Compound	Theory	Formation energy [eV/atom]
olivine-type CaMnGeO4	r2SCAN+U	-2.46